First-principles data

Task: estimate the HSE06 hybrid DFT result for trigonal FrK2F3 [P-3m1] (ε = +2.4% along [0001], all other strain components zero).
Answer: frequency of the lowest Γ-point optical mode (negative values denote imaginary frequencies) 45.27 cm-1